DFT results

Calculations on cubic Rb2SnH6 (space group Fm-3m) with DFT (PBEsol) yield a c44 of 8.68 GPa, a Poisson's ratio (Hill) of 0.273, a longitudinal sound velocity vl (polycrystalline) of 2.775 km/s, a polycrystalline transverse sound velocity of 1.550 km/s and an elastic Debye temperature θD of 201.9 K.
With hybrid DFT (HSE06), we obtain for tetragonal ZrCu2Ge2 (space group I4/mmm) a volume per atom of 15.5 A^3/atom.
Calculations on B3 BeS (pressurized to 4.5 GPa) with DFT (r2SCAN) yield a low-frequency dielectric constant of 6.8.
With PET-OMat-S (machine-learned potential), we obtain for orthorhombic Al2Co3RhNi2 (space group Fmmm) (remark: doubtful: the cell and its end members may not have kept one structure) an energy relative to the composition-weighted average of AlCo2Ni and AlRh2Ni in their P4/mmm forms of 32.46 meV per atom.
With HSE12s, we obtain for monoclinic SnGe3C2 (space group Cm) (pressurized to 4 GPa) (remark: doubtful) a N(E) within ~0.2 eV of EF of 0.242 states/eV per atom.
With DSH, we obtain for tetragonal AlB4N5 (space group I-4) a theoretical lowest direct bandgap of 6.790 eV.
With hybrid DFT (HSE06), we obtain for orthorhombic Ag2B (space group Immm) a N(E) within ~0.4 eV of EF of 0.359 states/eV per atom and a highest Γ-point phonon frequency of the simulation cell of 286.5 cm^-1.
With DFT-LDA, we obtain for orthorhombic HfMn2Cu2Zn (space group Imm2) a N(E) within ~0.4 eV of EF of 0.835 states/eV per atom.